Ba3SrGe2Se8 in Pm by WC → energy of formation -1.44 eV per atom
SrMgPt2Ga4 in Amm2 by DFT-PBEsol → energy of formation -0.64 eV per atom
Ca4TaSbN6 in C2 by DFT (LDA) (remark: doubtful: it includes the strain energy of another functional's geometry) → energy of formation -1.19 eV per atom
In4PAs3 in P3m1 by hybrid DFT (HSE06) (remark: doubtful: it includes the strain energy of another functional's geometry) → energy of formation -0.35 eV per atom
La2Au3Sb in Pmm2 by DFT-PBEsol → energy of formation -0.85 eV per atom
HgZn5Se6 in P3m1 by DFT-PBEsol → energy of formation -0.57 eV per atom
ZrHfAlC in P-3m1 by hybrid DFT (HSE06) → energy of formation -0.80 eV per atom
Ga5N2Sb3 in R3m by r2SCAN+D3(BJ) → energy of formation 0.14 eV per atom
RbNaZn2Sb2 in P-3m1 by SCAN (remark: doubtful: it includes the strain energy of another functional's geometry) → energy of formation -0.40 eV per atom
double perovskite Ba2LuNbO6 by MACE-MPA-0+D3(BJ) (machine-learned potential) → energy of formation -3.33 eV per atom
TiZn2Sn in P4/mmm by DFT (r2SCAN) → energy of formation -0.21 eV per atom
Hg2Cu3S5 in R3m by r2SCAN+D4 → energy of formation -0.23 eV per atom
SrCuGe in I41md by hybrid DFT (HSE06) → energy of formation -0.40 eV per atom
K2AlGaSe4 in I-4 by DFT (LDA) → energy of formation -1.02 eV per atom
KTlH2I4 in I422 by MS1 → energy of formation -0.59 eV per atom
La3LuCo4Si4 in I4mm by DFT (r2SCAN) → energy of formation -0.65 eV per atom